reaction of adsorbed N2H4 with adsorbed Br to give adsorbed NH2NH and adsorbed HBr on Mo(321) pre-covered with 6.3 Br atoms per nm², 1.11 nm² cell
functional: r2SCAN+rVV10//rev-vdW-DF2
remark: the same calculation in rev-vdW-DF2 missed its lab check on clean surfaces' barriers; the layer rearranges into a higher form than its reference, and a lower one may exist
activation barrier from reactants adsorbed at infinite separation: 1.91 eV
transition-state energy relative to the separately adsorbed products: 0.56 eV

reaction Zr(N(CH3)2)* + H* → Zr* + HN(CH3)2* on Al-terminated D023-ZrAl3(110)
functional: r2SCAN+rVV10//rev-vdW-DF2
remark: the same calculation in rev-vdW-DF2 missed its lab check
activation barrier from reactants adsorbed at infinite separation: 2.22 eV

reaction of Co(acac)3* with O* on Co(0001) to give Co(CH3C(O)CHC(CH2)O)(acac)2* and OH*, acac: acetylacetonate
functional: rev-vdW-DF2
remark: this method missed its lab check; the barrier may be far too high, as the path may not begin at the reactant's lowest pose; only an estimate, as no saddle converged
activation barrier from reactants adsorbed at infinite separation: 1.04 eV

reaction Ni(tmeda)Cl2* + H* → Ni(tmeda)Cl* + HCl* on Ni/Si-terminated NiSi(111) precovered with 2.6 H per nm², 1.54 nm² cell, tmeda: tetramethylethylenediamine
functional: rev-vdW-DF2
remark: this method missed its lab check on clean surfaces' barriers; an adsorbed state may be short-lived; the layer rearranges into a higher form than its reference, and a lower one may exist
activation barrier from reactants adsorbed at infinite separation: 1.26 eV

reaction Ru(acac)2(CO)2* + H* → Ru(acac)(CO)2* + Hacac* on Ru(10-15) precovered with 8.9 H per nm², 1.69 nm² cell, Hacac: acetylacetone (enol), acac: acetylacetonate
functional: optB88-vdW//rev-vdW-DF2
remark: the same calculation in rev-vdW-DF2 missed its lab check on clean surfaces' barriers; DFT didn't follow the whole path
activation barrier from reactants adsorbed at infinite separation: 1.20 eV

reaction Rh(acac)(cod)* + O* → Rh(cyclo[CH2CH2CHCHCH2CHCHCH])(acac)* + OH* on Rh(111) precovered with 5.1 O per nm², 1.57 nm² cell, acac: acetylacetonate, cod: 1,5-cyclooctadiene
functional: optB88-vdW//rev-vdW-DF2
remark: the same calculation in rev-vdW-DF2 missed its lab check on clean surfaces' barriers
activation barrier from reactants adsorbed at infinite separation: 1.24 eV

conversion of surface-bound WCl5 and Si(CH3)3 into surface-bound WCl4 and SiCl(CH3)3 on W(110)
functional: r2SCAN+rVV10//rev-vdW-DF2
remark: the same calculation in rev-vdW-DF2 missed its lab check; only an estimate, as no saddle converged
activation barrier from reactants adsorbed at infinite separation: 2.83 eV

surface step MoOCl4* + H* → MoOCl3* + HCl* on Si-terminated tetragonal MoSi2(112) with 7.3 H per nm² already adsorbed, 1.24 nm² cell
functional: optB88-vdW//rev-vdW-DF2
remark: the same calculation in rev-vdW-DF2 missed its lab check on clean surfaces' barriers; the layer rearranges into a higher form than its reference, and a lower one may exist; the surface itself rearranges; the barrier may be too low, as DFT didn't follow the whole path; DFT didn't follow the whole path; further bonds break past the saddle
activation barrier from reactants adsorbed at infinite separation: 1.95 eV

reaction Ir(CH2CHCHCH2)(Cp)* + H* → Ir(CH2CHCHCH2)* + CpH* on Ir(100)
functional: r2SCAN+rVV10//rev-vdW-DF2
remark: the same calculation in rev-vdW-DF2 missed its lab check; the path may rise further; only an estimate, as no saddle converged
activation barrier from reactants adsorbed at infinite separation: 0.80 eV

reaction of adsorbed NH with adsorbed O to give adsorbed OH and adsorbed N on the Al-terminated (100) surface of NiAl
functional: RPBE//rev-vdW-DF2
activation barrier from reactants adsorbed at infinite separation: 1.26 eV

Al(CH3)2* + NiCl2* -> Al(CH3)2Cl* + NiCl* on Al-terminated Ni2Al3 (10-11)
functional: RPBE//rev-vdW-DF2
remark: the saddle is only one stage's, and another may be higher; DFT didn't follow the whole path
activation barrier from reactants adsorbed at infinite separation: 0.32 eV

Mo(OH)Cl4* + H* → MoCl4* + H2O* on Si-terminated Mo5Si3(110)
functional: r2SCAN+rVV10//rev-vdW-DF2
remark: the same calculation in rev-vdW-DF2 missed its lab check; the barrier may be far too high, as the path may not begin at the reactant's lowest pose; only an estimate, as no saddle converged; further bonds break past the saddle
activation barrier from reactants adsorbed at infinite separation: 2.12 eV

reaction CuH* + H* → Cu* + H2* on Al/Cu-terminated θ-CuAl2(101)
functional: r2SCAN+rVV10//rev-vdW-DF2
remark: the same calculation in rev-vdW-DF2 missed its lab check; the saddle is only one stage's, and another may be higher; DFT didn't follow the whole path
activation barrier from reactants adsorbed at infinite separation: 1.11 eV

reaction Pt(CH3)3(Cp)* + H* → Pt(CH3)3* + CpH* on Pt(111)
functional: optB88-vdW//rev-vdW-DF2
remark: the same calculation in rev-vdW-DF2 missed its lab check; only an estimate, as no saddle converged
activation barrier from reactants adsorbed at infinite separation: 0.70 eV

surface reaction RuCl2(CO)3(ads) + AlH3(ads) → RuCl(CO)3(ads) + AlH3Cl(ads) on Al/Ru-terminated RuAl(110)
functional: rev-vdW-DF2
remark: this method missed its lab check; a much lower path may exist; the path's real top is probably higher; only an estimate, as no saddle converged
activation barrier from reactants adsorbed at infinite separation: 2.28 eV

reaction IrF6* + Si* → IrF5* + SiF* on Si-terminated IrSi(011) (axes b < a < c) precovered with 7.6 Si per nm², 1.57 nm² cell
functional: RPBE//rev-vdW-DF2
remark: the surface itself rearranges; an adsorbed state may be short-lived; it may split as it lands; only an estimate, as no saddle converged; the top lies below the separated reactants or products
activation barrier from reactants adsorbed at infinite separation: -0.03 eV

reaction iPr-dad* + O* → CH3CH(CH3)NCHCHNC(CH3)CH3* + OH* on Ni(111), iPr-dad: 1,4-diisopropyl-1,4-diazabutadiene
functional: rev-vdW-DF2
remark: this method missed its lab check
activation barrier from reactants adsorbed at infinite separation: 1.03 eV

reaction H2* + I* → HI* + H* on Al/Cu-terminated η2-CuAl(001) (axes b < c < a)
functional: r2SCAN+rVV10//rev-vdW-DF2
remark: the same calculation in rev-vdW-DF2 missed its lab check
activation barrier from reactants adsorbed at infinite separation: 1.46 eV

reaction Co(Me-amd)2* + H* → Co(Me-amd)* + HMe-amd* on Co/Si-terminated CoSi2(110), HMe-amd: N,N'-dimethylacetamidine, Me-amd: N,N'-dimethylacetamidinate
functional: optB88-vdW//rev-vdW-DF2
remark: the same calculation in rev-vdW-DF2 missed its lab check; the saddle is only one stage's, and another may be higher; DFT didn't follow the whole path
activation barrier from reactants adsorbed at infinite separation: 1.12 eV

NH3_ad + I_ad → NH2_ad + HI_ad on HfSi(210) (Si-terminated, b < c < a)
functional: optB88-vdW//rev-vdW-DF2
remark: the same calculation in rev-vdW-DF2 missed its lab check; a lower minimum lies just before the saddle
activation barrier from reactants adsorbed at infinite separation: 1.73 eV